DFT results

compound	space group	method	remark	result
trigonal ordered CdSe0.8S0.2	P3m1	r2SCAN+rVV10 and r2SCAN	signs depend on the cell's orientation	e15 coefficient 0.16 C m⁻²; e22 coefficient -0.02 C m⁻²; e31 coefficient 0.20 C m⁻²; e33 coefficient -0.37 C m⁻²
monoclinic Be2Si2As3P	C2	r²SCAN	signs depend on the cell's orientation	e14 coefficient 0.09 C m⁻²; e16 coefficient -0.15 C m⁻²; e21 coefficient -0.17 C m⁻²; e22 coefficient -0.03 C m⁻²; e23 coefficient 0.11 C m⁻²; e25 coefficient 0.12 C m⁻²
monoclinic Ag2HgSiTe3Se	Cm	r2SCAN+rVV10 and r2SCAN	signs depend on the cell's orientation	e11 coefficient -0.75 C m⁻²; e12 coefficient 0.29 C m⁻²; e13 coefficient -0.01 C m⁻²; e15 coefficient 0.15 C m⁻²; e24 coefficient -0.16 C m⁻²; e26 coefficient 0.03 C m⁻²
monoclinic Ag2HgSiTe2Se2	C2	r2SCAN+rVV10 and r2SCAN	signs depend on the cell's orientation	e14 coefficient -0.02 C m⁻²; e16 coefficient 0.19 C m⁻²; e21 coefficient -0.16 C m⁻²; e22 coefficient -0.21 C m⁻²; e23 coefficient -0.39 C m⁻²; e25 coefficient -0.35 C m⁻²
Lu15ScO24	C2	r²SCAN	signs depend on the cell's orientation	e34 coefficient -0.03 C m⁻²; e36 coefficient 0.00 C m⁻²
monoclinic Ca11Al14O32	C2	r²SCAN	signs depend on the cell's orientation	e14 coefficient -0.01 C m⁻²; e16 coefficient 0.17 C m⁻²; e21 coefficient 0.14 C m⁻²; e22 coefficient 0.10 C m⁻²; e23 coefficient -0.20 C m⁻²; e25 coefficient 0.00 C m⁻²
tetragonal Ta4Ir5Sb5	I-4	r²SCAN	signs depend on the cell's orientation	e14 coefficient 0.29 C m⁻²; e15 coefficient -0.19 C m⁻²; e31 coefficient -0.21 C m⁻²; e36 coefficient 0.30 C m⁻²
tetragonal ordered Hg0.5Zn0.5S	P-4m2	r²SCAN	signs depend on the cell's orientation	e15 coefficient -0.65 C m⁻²; e31 coefficient -0.28 C m⁻²